DFT results

LAK on r2SCAN geometries predicts that Fd-3m diamond containing 2.8×10²¹ cm⁻³ of substitutional As (1.56% of all C sites) (neutral dopants arranged periodically, fixed undoped r2SCAN cell, without spin-orbit interaction) (remark: not checked against measurements; the Fermi level is uncertain) has a Fermi level above the conduction band edge of 0.393 eV.